Calculated properties

* Pca2₁ ZrO₂ with 6.25% In on cation sites, compensated by vacancies on 1.56% of O sites, (001)-oriented film at -2% epitaxial strain, biaxial, one Zr₃₀In₂O₆₃ special quasirandom structure, uniform switching through the Pbcm phase, oxygen ions passing through the cation planes: r²SCAN (remark: not checked against measurements) ferroelectric switching energy barrier 140.0 meV per formula unit, energy difference between the reversed and initial states at fixed dopant positions 9.8 meV per formula unit, spontaneous polarization Ps (half the switched charge along c) 66.6 μC cm⁻²
* polar orthorhombic (Pca21) HfO2 with Y on 6.25% of the cation sites and Nb on 6.25% of the cation sites, (001) film at 0% biaxial strain, one quasi-random Hf28Y2Nb2O64 cell, uniform polarization reversal through the tetragonal structure: LDA (remark: not checked against measurements) ferroelectric switching energy barrier 64.0 meV per formula unit, energy difference between the reversed and initial states at fixed dopant positions -3.2 meV per formula unit, spontaneous polarization Ps (half the switched charge along c) 56.4 μC cm⁻²
* wurtzite ZnO with Cd on 25% of the cation sites, (0001) film at -3% biaxial strain, one quasi-random Zn36Cd12O48 cell, uniform polarization reversal through the layered hexagonal structure: PBEsol (remark: not checked against measurements) ferroelectric switching energy barrier 322.8 meV per formula unit, energy difference between the reversed and initial states at fixed dopant positions 0.8 meV per formula unit, spontaneous polarization Ps (half the switched charge along c) 93.3 μC cm⁻²
* wz-AlN with O impurities on 6.25% of anion lattice sites, compensated by vacancies on 2.08% of cation lattice sites, (0001) film at +1% biaxial strain, Al47N45O3 cell, lowest unconstrained path found for polarization reversal in 48 formula units: HSE06 on r²SCAN+rVV10 geometries (remark: not checked against measurements) ferroelectric switching energy barrier 77.0 meV per formula unit
* calcium-doped wurtzite ZnO (25% of cation sites), (0001) film, -3% biaxial strain, Zn₃₆Ca₁₂O₄₈ SQS cell, homogeneous polarization switching via the h-BN-like structure: LDA (remark: not checked against measurements) ferroelectric switching energy barrier 285.2 meV per formula unit, energy difference between the reversed and initial states at fixed dopant positions 5.4 meV per formula unit, spontaneous polarization Ps (half the switched charge along c) 88.8 μC cm⁻²
* polar orthorhombic (Pca21) ZrO2 with Sn on 6.25% of the cation sites, (001) film at +2% biaxial strain, one quasi-random Zr30Sn2O64 cell, lowest unconstrained path found for polarization reversal in 32 formula units: PBEsol (remark: not checked against measurements; the path passes a structure below both polar states; its saddle is one of uniform reversal) ferroelectric switching energy barrier 10.1 meV per formula unit
* polar orthorhombic (Pca21) ZrO₂, (011) orientation, -1% biaxial strain, uniform P reversal, polar ↔ spacer layer exchange: LDA (remark: not checked against measurements) ferroelectric switching energy barrier 36.9 meV per formula unit, spontaneous polarization Ps (half the switched charge along c) 58.2 μC cm⁻²
* wurtzite ZnO with Na on 8.33% of the cation sites and In on 8.33% of the cation sites, stress-free, one quasi-random Zn40Na4In4O48 cell, uniform polarization reversal through the layered hexagonal structure: r²SCAN+rVV10 (remark: not checked against measurements) ferroelectric switching energy barrier 59.4 meV per formula unit, energy difference between the reversed and initial states at fixed dopant positions 6.4 meV per formula unit, spontaneous polarization Ps (half the switched charge along c) 77.5 μC cm⁻²
* B and Lu co-doped wurtzite AlN (16.7% and 16.7% of cation sites, respectively), stress-free, one Al₃₂B₈Lu₈N₄₈ SQS, most favourable unconstrained ferroelectric reversal path identified in a cell of 48 f.u.: r²SCAN+rVV10 (remark: not checked against measurements) ferroelectric switching energy barrier 38.0 meV per formula unit
* Li and Nb co-doped wurtzite GaN (4.17% and 4.17% of cation sites, respectively), zero external stress, single Ga₄₄Li₂Nb₂N₄₈ SQS cell, concerted ferroelectric switching via layered hexagonal geometry: r²SCAN+rVV10 (remark: not checked against measurements) ferroelectric switching energy barrier 383.1 meV per formula unit, energy difference between the reversed and initial states at fixed dopant positions 2.7 meV per formula unit, spontaneous polarization Ps (half the switched charge along c) 132.2 μC cm⁻²
* Pca2₁ ZrO₂ with 3.12% Be on cation sites, compensated by vacancies on 1.56% of O sites, (001) epitaxial film, biaxial strain of +2%, alloy modelled by one Zr₃₁BeO₆₃ SQS, spatially uniform switching where the spacer layers turn polar and the polar layers turn into spacers: HSE06 on r²SCAN+rVV10 geometries (remark: not checked against measurements; the path passes a structure below both polar states; may be too low, as this method's own top may lie elsewhere) ferroelectric switching energy barrier 8.8 meV per formula unit
* Mg and Ge co-doped wurtzite AlN (4.17% and 4.17% of cation sites, respectively), stress-free, one Al₄₄Mg₂Ge₂N₄₈ SQS, most favourable unconstrained ferroelectric reversal path identified in a cell of 48 f.u.: HSE06 on r²SCAN+rVV10 geometries (remark: not checked against measurements) ferroelectric switching energy barrier 87.9 meV per formula unit
* Li and Ta co-doped wurtzite AlN (8.33% and 8.33% of cation sites, respectively), stress-free, one Al₄₀Li₄Ta₄N₄₈ SQS, most favourable unconstrained ferroelectric reversal path identified in a cell of 48 f.u.: r²SCAN (remark: not checked against measurements) ferroelectric switching energy barrier 54.7 meV per formula unit
* cation-codoped polar orthorhombic ZrO₂ containing Si (3.12% of cation sites) and Ce (3.12% of cation sites), zero stress, single Zr₃₀SiCeO₆₄ SQS, homogeneous polarization switching via Pbcm, O ions crossing the cation planes: PBEsol (remark: not checked against measurements) ferroelectric switching energy barrier 143.8 meV per formula unit, energy difference between the reversed and initial states at fixed dopant positions 1.5 meV per formula unit, spontaneous polarization Ps (half the switched charge along c) 73.0 μC cm⁻²
* wurtzite AlN with Ca on 16.7% of the cation sites and Zr on 16.7% of the cation sites, (0001) film at 0% biaxial strain, one quasi-random Al32Ca8Zr8N48 cell, lowest unconstrained path found for polarization reversal in 48 formula units: r²SCAN+rVV10 (remark: not checked against measurements) ferroelectric switching energy barrier 32.9 meV per formula unit
* cation-codoped polar orthorhombic Hf₀.₅Zr₀.₅O₂ containing La (3.12% of cation sites) and P (3.12% of cation sites), zero stress, single Hf₁₅Zr₁₅LaPO₆₄ SQS, homogeneous polarization switching via Pbcm, O ions crossing the cation planes: r²SCAN (remark: not checked against measurements) ferroelectric switching energy barrier 166.6 meV per formula unit, energy difference between the reversed and initial states at fixed dopant positions 11.8 meV per formula unit, spontaneous polarization Ps (half the switched charge along c) 74.6 μC cm⁻²
* polar orthorhombic (Pca21) Hf₀.₅Zr₀.₅O₂ with Sn on 6.25% of the cation sites, (001)-oriented film at -2% epitaxial strain, biaxial, one Hf₁₅Zr₁₅Sn₂O₆₄ special quasirandom structure, uniform switching through the t-phase: r²SCAN+rVV10 (remark: not checked against measurements) ferroelectric switching energy barrier 67.5 meV per formula unit, energy difference between the reversed and initial states at fixed dopant positions 1.1 meV per formula unit, spontaneous polarization Ps (half the switched charge along c) 59.4 μC cm⁻²
* Pca2₁ Hf₀.₇₅Zr₀.₂₅O₂ with 12.5% Sc on cation sites, compensated by vacancies on 3.12% of O sites, all stresses relaxed to zero, one SQS model Hf₂₁Zr₇Sc₄O₆₂, homogeneous (not domain-wall) switching with polar and spacer layers swapped: r²SCAN+rVV10 (remark: not checked against measurements) ferroelectric switching energy barrier 41.5 meV per formula unit, energy difference between the reversed and initial states at fixed dopant positions 27.5 meV per formula unit, spontaneous polarization Ps (half the switched charge along c) 41.2 μC cm⁻²
* Na and B co-doped wurtzite ZnO (4.17% and 4.17% of cation sites, respectively), stress-free, one Zn₄₄Na₂B₂O₄₈ SQS, most favourable unconstrained ferroelectric reversal path identified in a cell of 48 f.u.: r²SCAN (remark: not checked against measurements) ferroelectric switching energy barrier 52.3 meV per formula unit
* Be and Si co-doped wurtzite AlN (4.17% and 4.17% of cation sites, respectively), stress-free, one Al₄₄Be₂Si₂N₄₈ SQS, most favourable unconstrained ferroelectric reversal path identified in a cell of 48 f.u.: HSE06 on r²SCAN+rVV10 geometries (remark: not checked against measurements) ferroelectric switching energy barrier 85.8 meV per formula unit
* cation-codoped polar orthorhombic HfO₂ containing Ca (6.25% of cation sites) and W (6.25% of cation sites), zero stress, single Hf₂₈Ca₂W₂O₆₄ SQS, homogeneous polarization switching via Pbcm, O ions crossing the cation planes: PBEsol (remark: not checked against measurements) ferroelectric switching energy barrier 152.5 meV per formula unit, energy difference between the reversed and initial states at fixed dopant positions 0.6 meV per formula unit, spontaneous polarization Ps (half the switched charge along c) 68.1 μC cm⁻²
* Zn and Ge co-doped wurtzite AlN (12.5% and 12.5% of cation sites, respectively), stress-free, one Al₃₆Zn₆Ge₆N₄₈ SQS, most favourable unconstrained ferroelectric reversal path identified in a cell of 48 f.u.: r²SCAN (remark: not checked against measurements) ferroelectric switching energy barrier 85.3 meV per formula unit
* polar orthorhombic (Pca21) ZrO2 with Ce on 6.25% of the cation sites, (001) film at +2% biaxial strain, one quasi-random Zr30Ce2O64 cell, lowest unconstrained path found for polarization reversal in 32 formula units: LDA (remark: not checked against measurements; the path passes a structure below both polar states) ferroelectric switching energy barrier 22.9 meV per formula unit
* cation-codoped polar orthorhombic HfO₂ containing Sc (6.25% of cation sites) and W (3.12% of cation sites), all stresses relaxed to zero, one SQS model Hf₂₉Sc₂WO₆₄, homogeneous (not domain-wall) switching with polar and spacer layers swapped: r²SCAN+rVV10 (remark: not checked against measurements; another path to the same state is lower) ferroelectric switching energy barrier 81.4 meV per formula unit
* Pca2₁ ZrO₂ with 3.12% Zn on cation sites, compensated by vacancies on 1.56% of O sites, (111)-oriented film at 0% biaxial strain, single Zr₃₁ZnO₆₃ special quasirandom structure, lowest unconstrained polarization-switching path found for 32 formula units: PBEsol (remark: not checked against measurements) ferroelectric switching energy barrier 24.2 meV per formula unit
* wurtzite AlN with Mg on 8.33% of the cation sites and Hf on 8.33% of the cation sites, (0001) film at +1% biaxial strain, one quasi-random Al40Mg4Hf4N48 cell, lowest unconstrained path found for polarization reversal in 48 formula units: r²SCAN+rVV10 (remark: not checked against measurements) ferroelectric switching energy barrier 76.5 meV per formula unit
* polar orthorhombic (Pca21) HfO2 with Si on 6.25% of the cation sites and Sn on 6.25% of the cation sites, stress-free, one quasi-random Hf28Si2Sn2O64 cell, uniform polarization reversal with oxygen crossing the cation planes, through Pbcm: PBEsol (remark: not checked against measurements; the polar phase is strongly distorted) ferroelectric switching energy barrier 177.1 meV per formula unit, energy difference between the reversed and initial states at fixed dopant positions 1.6 meV per formula unit, spontaneous polarization Ps (half the switched charge along c) 86.7 μC cm⁻²
* cation-codoped polar orthorhombic ZrO₂ containing Si (3.12% of cation sites) and Ti (3.12% of cation sites), zero stress, single Zr₃₀SiTiO₆₄ SQS, homogeneous polarization switching via Pbcm, O ions crossing the cation planes: LDA (remark: not checked against measurements; the polar phase is strongly distorted) ferroelectric switching energy barrier 128.7 meV per formula unit, energy difference between the reversed and initial states at fixed dopant positions -1.5 meV per formula unit, spontaneous polarization Ps (half the switched charge along c) 77.1 μC cm⁻²
* cation-codoped polar orthorhombic ZrO₂ containing La (6.25% of cation sites) and Nb (6.25% of cation sites), (001)-oriented film at -2% epitaxial strain, biaxial, one Zr₂₈La₂Nb₂O₆₄ special quasirandom structure, uniform switching through the Pbcm phase, oxygen ions passing through the cation planes: HSE06 on r²SCAN+rVV10 geometries (remark: not checked against measurements) ferroelectric switching energy barrier 127.4 meV per formula unit
* polar orthorhombic (Pca21) HfO₂ with Sn on 6.25% of the cation sites, (001) epitaxial film, biaxial strain of -2%, alloy modelled by one Hf₃₀Sn₂O₆₄ SQS, spatially uniform switching where the spacer layers turn polar and the polar layers turn into spacers: PBEsol (remark: not checked against measurements) ferroelectric switching energy barrier 81.2 meV per formula unit, energy difference between the reversed and initial states at fixed dopant positions 0.0 meV per formula unit, spontaneous polarization Ps (half the switched charge along c) 59.3 μC cm⁻²
* Pca2₁ HfO₂ with 6.25% Er on cation sites, compensated by vacancies on 1.56% of O sites, (001)-oriented film at -2% epitaxial strain, biaxial, one Hf₃₀Er₂O₆₃ special quasirandom structure, uniform switching through the Pbcm phase, oxygen ions passing through the cation planes: LDA (remark: not checked against measurements) ferroelectric switching energy barrier 141.0 meV per formula unit, energy difference between the reversed and initial states at fixed dopant positions 2.1 meV per formula unit, spontaneous polarization Ps (half the switched charge along c) 67.2 μC cm⁻²
* wurtzite GaN with Mg on 12.5% of the cation sites and W on 4.17% of the cation sites, stress-free, one quasi-random Ga40Mg6W2N48 cell, uniform polarization reversal through the layered hexagonal structure: r²SCAN+rVV10 (remark: not checked against measurements) ferroelectric switching energy barrier 333.6 meV per formula unit, energy difference between the reversed and initial states at fixed dopant positions 5.6 meV per formula unit, spontaneous polarization Ps (half the switched charge along c) 129.7 μC cm⁻²